DFT results

Ge2LaZn2 (I4/mmm) / r2SCAN / width of the photon-energy range with hyperbolic dispersion: 0.50 eV / average imaginary part of the interband relative permittivity (800–2500 nm): 27
Au17La2 (R-3m) / r2SCAN / width of the photon-energy range with hyperbolic dispersion: 0.00 eV / average imaginary part of the interband relative permittivity (800–2500 nm): 51
Ga2MnNb (P4/mmm) / r2SCAN / width of the photon-energy range with hyperbolic dispersion: 0.00 eV / average imaginary part of the interband relative permittivity (800–2500 nm): 35
Y3Pd3Ga8 (C2/m) / r2SCAN / width of the photon-energy range with hyperbolic dispersion: 0.00 eV / average imaginary part of the interband relative permittivity (800–2500 nm): 43